Calculated properties

A Zr atom (bonded to 6 O at 1.94 to 2.37 Å; 2.1 Å from the defect's centre; 0.4 Å into the amorphous ZrO2 from the interface) at an O vacancy (charge +2; 0.5 Å into the amorphous Al2O3 from the interface) in a stack of a-ZrO2-coated a-Al2O3 was studied in PBEsol ΔSCF on HSE06 geometries (remark: atoms' shifts narrowly missed their lab check; one small model of the interface; includes a wider rearrangement of the stack), where its contribution of final-state screening to the zirconium 3d XPS shift compared with the same atom without the defect equals -0.06 eV.